First-principles data

Compound; Case; Functional; Remark; Result
Ga-P bond breaking by HF2⁻(aq) in GaP modeled as a Ga(OH)2(H2O)-PH2 cluster; 3 further explicit waters, etchant at 1 mol/L, a path on which the metal first binds the new group; ωB97M-V/C-PCM//B3LYP-D4; "this method missed its lab check; the change with temperature is unreliable; the metal has fewer neighbors than in many solids, so may react far more easily than its film; the metal may hold too few waters; ωB97M-V's barriers on metals are below measured ones"; log10 of the Eyring rate per bond in s⁻¹ (80 °C, 1 mol/L of etchant) 0.1
the aqueous cleavage of the Ge-O bond of GeCl(OH)2-OGeH3 (a cluster model of GeO2) by HF with H3O⁺; 3 further explicit waters, etchant at 1 mol/L, its parts already together, associative path; PBE0-D3(BJ)/SMD//B3LYP-D4; "this method missed its lab check; the change with temperature is unreliable"; log10 of the Eyring rate per bond in s⁻¹ (80 °C, 1 mol/L of preassociated etchant) 5.0
aqueous oxidation of the Si-Si bond of Si(OH)3-SiH2BH3⁻ (a cluster model of boron-doped silicon) by H2O2; 3 further explicit waters, etchant at 1 mol/L, multistep oxidation; ωB97M-V/C-PCM//B3LYP-D4; "this method missed its lab check; the change with temperature is unreliable; a lower path may exist"; log10 of the Eyring rate per bond in s⁻¹ (80 °C, 1 mol/L of etchant) -8.3
the aqueous cleavage of the Si-O bond of Si(CH3)-O at a corner of the cage Si4O6, whose other corners bear H (a cluster model of a low-k organosilicate) by H3PO4; 3 further explicit waters, etchant at 1 mol/L, associative path; PBE0-D3(BJ)/SMD//B3LYP-D4; "this method missed its lab check; the change with temperature is unreliable"; "log10 of the Eyring rate per bond in s⁻¹ (80 °C, 1 mol/L of etchant) 1.1; log10 of the Eyring rate per bond in s⁻¹ (160 °C, 1 mol/L of etchant) 1.2"